Computed values

| Formula | Space group | Case | Functional | Remark | Result |
|---|---|---|---|---|---|
| BAs (F-43m) at a substitutional S doping level of 5.7×10²⁰ cm⁻³ (As-site dopant fraction x = 1.56%) | - | non-SOC calculation, ordered array of neutral impurities, host at its undoped r2SCAN lattice constants | DFT-r2SCAN | not checked against measurements | Fermi energy above the conduction band edge for jellium doping of the pure host to the same electron density 0.199 eV |
| fluorinated anatase TiO2(101) with 5.2 terminal and 5.2 bridging F per nm², after replacement of 5.2 O per nm² by 2 F each | - | A = 1.16 nm² per surface cell | r2SCAN+rVV10 | a rebuilt layer, which a real surface needn't reach | initial mean Bader charge on lifted surface Ti with 1 bonds to added F 2.38 e; mean Bader charge of lifted surface Ti bonded to 1 F from the added atoms, after modification 2.44 e; mean length of the intact back bonds to F, O before the modification (lifted surface Ti bonded to 1 F of the added atoms) 1.948 Å; mean length of the intact back bonds to F, O after the modification (lifted surface Ti bonded to 1 F of the added atoms) 1.983 Å |
| the aqueous equilibrium [TiO(H2O)5]²⁺ + C6H5NO2 ⇌ [TiO(C6H5NO2)(H2O)4]²⁺ + H2O | - | ligand, in any protonation state: picolinate | PBE0-D3(BJ)/SMD//B3LYP-D4 with 12 explicit outer waters | not checked against measurements, and ωB97M-V/SMD's mean absolute error on binding constants is 2.5 log units | log10 equilibrium constant (25 °C) 1.5 |
| o-HfO2 | Pca2_1 | Sc-F pair (Sc(Hf)–F(O)), S = 1/2 center of charge +1 and roughly C1 symmetry, on the O site coordinated by 3 Hf at 2.10 Å on average | DD-PBE0 on HSE06 geometries | a lower, rearranged state exists; the electron may be partly the host's own | summed spin population Σρ(F) 0.00 electrons; summed spin population Σρ(Hf) -0.03 electrons; summed spin population Σρ(O) 1.04 electrons; summed spin population Σρ(Sc) -0.01 electrons |
| SnS-type monolayer Sn2SSe with Sn and S in the upper half and Sn and Se in the lower half | - | PE phase, fully optimized cell | r2SCAN+rVV10 | not checked against measurements | ΔE vs. the polar structure 63.32 meV per 4-atom cell |
| reaction Rh(MeCp)(chd)* → Rh(chd)* + (MeCp)* on Rh(111) precovered with 5.7 NH per nm² | - | 1.57 nm² cell, chd: 1,3-cyclohexadiene | r2SCAN+rVV10//rev-vdW-DF2 | the same calculation in rev-vdW-DF2 missed its lab check on clean surfaces' barriers; the barrier may be far too high, as the path may not begin at the reactant's lowest pose; the clean surface's value is doubtful; DFT didn't follow the whole path; the slab's lower magnetic state isn't used; it binds differently on the clean surface | ΔΔE_TS (covered − clean, each vs. gas phase) 1.75 eV |
| product complex of the gas-phase ligand exchange Rh(acac)(cod) + BCl3 → Rh(cod)Cl + BCl2OC(CH3)(CHC(CH3)(O)) | - | singlet; acac: acetylacetonate, cod: 1,5-cyclooctadiene | ωB97M-V//ωB97X-D3(BJ) | not checked against measurements | 298 K enthalpy referenced to the isolated reactants -150.2 kJ mol⁻¹ |
| bare, unpassivated (110) GaAs | - | N atom (bonded to 2 H and N) of intact adsorbed N2H4, θ = 0.74 nm⁻² | PBEsol ΔSCF on r2SCAN+rVV10 geometries | its lab check passed, but had no case like this | N 1s core-level binding energy (CLBE, from the surface's pre-adsorption vacuum level, aligned to one measured peak) 405.35 eV |